Simulation summary

KC2S2 in I4/mmm / DFT-PBEsol / vt (polycrystal): 1.808 km/s / Debye temperature (elastic): 207.4 K
ordered Li0.5Na0.5Al0.5Ga0.5S2 in I-4 / DFT-PBEsol / vt (polycrystal): 2.458 km/s / Debye temperature (elastic): 296.4 K
Nb3LiO8 in C2/c / DFT-PBEsol / vt (polycrystal): 3.348 km/s / Debye temperature (elastic): 492.7 K
CoMnFe2Sr2Si4 in C222 / SevenNet-0 (machine-learned potential) / vt (polycrystal): 2.565 km/s / Debye temperature (elastic): 329.1 K
MgZnGeSiP4 in I-4 / DFT-PBEsol / vt (polycrystal): 3.513 km/s / Debye temperature (elastic): 427.7 K
Cu3Ga2ScO6 in C2/m / PET-MAD-S 1.6 (machine-learned potential) / vt (polycrystal): 3.232 km/s / Debye temperature (elastic): 478.2 K
Cs2Na2MgZnO4 in C2 / DFT-PBEsol / vt (polycrystal): 2.106 km/s / Debye temperature (elastic): 276.3 K
AuPdPt10 in C2/m / PET-OMat-S (machine-learned potential) / vt (polycrystal): 1.444 km/s / Debye temperature (elastic): 194.6 K
ordered Si1.5Ge1.5N4 in R-3m / DFT-PBEsol / vt (polycrystal): 6.230 km/s / Debye temperature (elastic): 979.6 K
ordered In2Sb0.5P0.5Bi in I-4 / DFT (LDA) / vt (polycrystal): 1.805 km/s / Debye temperature (elastic): 188.2 K
BeNa2GeSeS3 in P1 / PET-MAD-S 1.6 (machine-learned potential) / vt (polycrystal): 2.245 km/s / Debye temperature (elastic): 269.4 K
ordered PbSn2Te1.5Se1.5 in C2/m / PET-OMAD-S (machine-learned potential) / vt (polycrystal): 1.689 km/s / Debye temperature (elastic): 182.1 K
ordered In0.25Al0.75Sb in P-4m2 / DFT-PBEsol / vt (polycrystal): 2.391 km/s / Debye temperature (elastic): 253.6 K
WCr3Sb8 in P422 / MACE-MPA-0 (machine-learned potential) / vt (polycrystal): 2.022 km/s / Debye temperature (elastic): 242.8 K
ordered Pt5Sn0.5Ge0.5 in P-1 / PET-OMAD-S (machine-learned potential) / vt (polycrystal): 1.457 km/s / Debye temperature (elastic): 197.8 K
ordered In0.5Ga0.5BN2 in I-42m / DFT-PBEsol / vt (polycrystal): 4.845 km/s / Debye temperature (elastic): 766.6 K